When a neutral Pb vacancy (site 2 of 2) in Pb6S2SeTe3 in C2/m (36-atom cell, from the pure elements) is calculated with DFT-PBEsol (remark: doubtful), the formation enthalpy is 1.9 eV.
When a neutral Bi vacancy (8-fold site) in Bi3O4Br in P4/mmm (32-atom cell, from the pure elements) is calculated with vdW-DF2 (remark: doubtful: it includes the strain energy of another functional's geometry), the formation enthalpy is 6.1 eV.
When a neutral native Sc interstitial in Sc5As4Se in I4/m (30-atom host supercell, chemical potentials taken from the elemental phases) is calculated with r2SCAN+SOC (remark: doubtful: it includes the strain energy of another functional's geometry), the formation enthalpy is 4.6 eV.
We ran DFT-HSE06 on neutral Pb on the Se site (site 3 of 3) in ordered PbS0.2Se0.6Te0.2 in Cm (30-atom host supercell, chemical potentials taken from the elemental phases) (remark: doubtful: it includes the strain energy of another functional's geometry) and found that its formation enthalpy is 3.2 eV.
When a neutral Ti interstitial in TiBr2 in C2/m (36-atom cell, Ti-rich) is calculated with GAM (remark: doubtful: it includes the strain energy of another functional's geometry), the formation enthalpy is 3.3 eV.
When neutral Se on the Si site in BaNa2SiSe4 in I-42m (32-atom host supercell, chemical potentials taken from the elemental phases) is calculated with DFT-PBEsol, the formation enthalpy is 2.9 eV.
When a neutral In-on-Sn antisite in AgInSn in P2/m (24-atom cell, from the pure elements) is calculated with r2SCAN+rVV10, the formation enthalpy is -0.2 eV.
When a neutral vacancy on the La sublattice (next to 1 Ge, 3 Se and 2 Si) in La6SiGe2Se3 in C2/m (36-atom host supercell, chemical potentials taken from the elemental phases) is calculated with DFT-HSE06 (remark: doubtful: it includes the strain energy of another functional's geometry), the formation enthalpy is 5.8 eV.
When a neutral P vacancy (site 1 of 3) in Y2RuNi3P4 in P-4m2 (30-atom cell, from the pure elements) is calculated with DFT-r2SCAN, the formation enthalpy is 0.7 eV.
We ran PET-MAD-S 1.6 (machine-learned potential) on neutral Mg on the Si site (4-fold site) in Au4MgBa2Si3 in P-4m2 (40-atom host supercell, chemical potentials taken from the elemental phases) and found that its formation enthalpy is -0.2 eV.
We ran optB88-vdW on a neutral vacancy on the Hf sublattice in HfBa2Se4 in P21/m (28-atom host supercell, chemical potentials taken from the elemental phases) (remark: doubtful: it includes the strain energy of another functional's geometry) and found that its formation enthalpy is 5.9 eV.
When a neutral vacancy on the Ga sublattice in Ga2Rh3Mn in P-3m1 (36-atom host supercell, chemical potentials taken from the elemental phases) is calculated with DFT-r2SCAN (remark: doubtful: it includes the strain energy of another functional's geometry), the formation enthalpy is 3.2 eV.